{"formula": "hydroxylated α-cristobalite SiO2(101) with 4.9 single silanols per nm²", "case": "reaction O-La(C5H5)2* + O3 → O-La(C5H5)(C5H5O3)* (oxidant's insertion; following O-H* + LaCp3 → O-La(C5H5)2* + CpH; the grafted La is bonded to two O and two OH of the surface), 1.63 nm² simulation cell", "xc": "r²SCAN+rVV10", "remark": "not checked against measurements; other bonds change too", "energy of reaction, from isolated reactants to product [eV]": -0.79}
{"formula": "the reaction CHC* → CH* + C* on Al-terminated D023-ZrAl3(110)", "xc": "RPBE//rev-vdW-DF2", "remark": "not checked against measurements", "reaction energy with each species adsorbed separately [eV]": 0.10}
{"formula": "CHCCHC* → 2 CHC* on Ir(100)", "xc": "r²SCAN+rVV10//rev-vdW-DF2", "remark": "not checked against measurements", "reaction energy with each species adsorbed separately [eV]": -0.32}
{"formula": "H2* → 2 H* on Rh(111) with 1.9 nm⁻² of preadsorbed hexafluoroacetylacetonate", "case": "1.57 nm² cell, hfac: hexafluoroacetylacetonate", "xc": "rev-vdW-DF2", "remark": "not checked against measurements", "reaction energy with each species adsorbed separately [eV]": -0.47}
{"formula": "splitting of surface-bound CH3OH into surface-bound CH2OH and H on the ruthenium (10-15) surface already carrying 1.8 ethylcyclopentadienyl ligands per square nanometer", "case": "periodic surface cell of 1.69 square nanometres", "xc": "RPBE//rev-vdW-DF2", "remark": "not checked against measurements", "reaction energy with each species adsorbed separately [eV]": -0.29}
{"formula": "Br loss from MoO2Br2* to give MoO2Br* and Br* on the Si-terminated (112) facet of tetragonal-phase MoSi2 already carrying 12.1 O adatoms per nm²", "case": "periodic surface cell of 1.24 square nanometres", "xc": "rev-vdW-DF2", "remark": "this method puts whole depositions too far uphill; the surface itself rearranges; the layer rearranges into a higher form than its reference, and a lower one may exist; it may split as it lands; the layer has a lower arrangement that the search missed; may include a further rebuilding of the surface", "reaction energy with each species adsorbed separately [eV]": -0.20}
{"formula": "reaction Ni(tmeda)Cl2* → Ni(CH3N(CH2)CH2CH2N(CH3)CH3)Cl2* + H* on Al-terminated Ni2Al3(10-11)", "case": "tmeda: tetramethylethylenediamine", "xc": "RPBE//rev-vdW-DF2", "remark": "this method puts whole depositions too far uphill; may be bound too weakly, as this method favours another spin", "reaction energy with each species adsorbed separately [eV]": -0.16}
{"formula": "the reaction CH3NH* → CH2NH* + H* on Al-terminated NiAl(100)", "xc": "rev-vdW-DF2", "remark": "not checked against measurements", "reaction energy with each species adsorbed separately [eV]": -0.16}
{"formula": "the reaction OH* → H* + O* on Si/Ti-terminated Ti5Si3(0001)", "xc": "RPBE//rev-vdW-DF2", "remark": "not checked against measurements; the program warned about an electronic state; an adsorbed atom has sunk below the surface", "reaction energy with each species adsorbed separately [eV]": -2.00}
{"formula": "dissociation of adsorbed CH2CNCCH2 into adsorbed CH2CNCCH and H on the Co/Si-terminated CoSi2(110) surface", "xc": "r²SCAN+rVV10//rev-vdW-DF2", "remark": "not checked against measurements", "reaction energy with each species adsorbed separately [eV]": 0.38}
{"formula": "AlH(CH3)2* + CuCl* -> AlH(CH3)2Cl* + Cu* on Al/Cu-terminated η2 CuAl (001) (lattice parameters b < c < a)", "xc": "RPBE//rev-vdW-DF2", "remark": "this method puts whole depositions too far uphill", "reaction energy with each species adsorbed separately [eV]": 0.09}
{"formula": "the reaction AlH(CH3)2* → AlH(CH3)* + CH3* on Al-terminated RuAl(100) precovered with 6.5 CH3 per nm²", "case": "1.07 nm² cell", "xc": "r²SCAN+rVV10//rev-vdW-DF2", "remark": "this method puts whole depositions too far uphill; the layer rearranges into a higher form than its reference, and a lower one may exist", "reaction energy with each species adsorbed separately [eV]": 0.77}
{"formula": "dissociation of SiI3CH3* into SiI2CH3* and I* on the Si-terminated HfSi(210) surface (lattice parameters b < c < a)", "xc": "RPBE//rev-vdW-DF2", "remark": "not checked against measurements; an adsorbate has partly split", "reaction energy with each species adsorbed separately [eV]": -1.07}
{"formula": "the reaction CH3CH2I* → C2H5* + I* on Mo(110) precovered with 5.3 Br per nm²", "case": "1.12 nm² cell", "xc": "RPBE//rev-vdW-DF2", "remark": "not checked against measurements; the layer rearranges into a higher form than its reference, and a lower one may exist", "reaction energy with each species adsorbed separately [eV]": -0.73}